Calculated properties

formula  system  functional  remark  thermochemical threshold at 0 K [eV]
gas-phase dissociative electron attachment e⁻ + SbCl2(OEt) → SbCl(OEt)⁻ + Cl  -  CCSD(T)//ωB97X-D3(BJ)  not checked against measurements  2.01
process e⁻ + In(OAc) → In⁻ + OAc (DEA, gas phase)  -  PBE0-D3(BJ)//ωB97X-D3(BJ)  not checked against measurements; an atom's spin-orbit lowering may be too small  3.79
dissociative electron attachment to gas-phase CF3OCHF2 yielding rearranged CF3OCHF⁻ and F  parent molecule: difluoromethyl trifluoromethyl ether  B2GP-PLYP-D3(BJ)//ωB97X-D3(BJ)  not checked against measurements  1.88
electron-induced loss of a singly charged oxygen cation from gas-phase CrOBr leaving neutral CrBr and 2 free electrons  -  PBE0-D3(BJ)//ωB97X-D3(BJ)  not checked against measurements  18.39
the gas-phase dissociative electron attachment e⁻ + HN3 → NNN⁻ + H  parent molecule: hydrazoic acid  PBE0-D3(BJ)//ωB97X-D3(BJ)  not checked against measurements  1.17
gas-phase ion-pair formation e⁻ + Hf(CH2tBu)Cl3 → Hf(CH2tBu)Cl2⁺ (rearranged) + Cl⁻ + e⁻  -  PBE0-D3(BJ)//ωB97X-D3(BJ)  not checked against measurements  7.92
the gas-phase dissociative electron attachment e⁻ + La(CF3)2 → La(CF3)⁻ (rearranged) + CF3  -  r2SCAN-D4//ωB97X-D3(BJ)  not checked against measurements; the neutral has a lower form  0.49
electron-induced loss of a singly charged chlorine cation from gas-phase GeH2Cl2 leaving neutral GeH2Cl and 2 free electrons  -  ωB97M-V//ωB97X-D3(BJ)  not checked against measurements  17.05
gas-phase dissociative electron attachment e⁻ + SnEtCl2 → SnEtCl + Cl⁻  -  ωB97M-V//ωB97X-D3(BJ)  not checked against measurements  -0.96
electron-induced loss of a singly charged iodine cation from gas-phase GaHI2 leaving neutral GaHI and 2 free electrons  -  r2SCAN-D4//ωB97X-D3(BJ)  not checked against measurements  13.38
the gas-phase dissociative electron attachment e⁻ + CH2SiH3 → SiH3CH⁻ + H  parent molecule: silylmethyl radical  r2SCAN-D4//ωB97X-D3(BJ)  not checked against measurements  3.23
F⁻ production by DEA to gas-phase GeF2 with GeF as the neutral fragment  -  r2SCAN-D4//ωB97X-D3(BJ)  not checked against measurements  2.36